According to PET-OMat-S (machine-learned potential), HfPdGe (P-6m2) has a bulk modulus K of 141 GPa.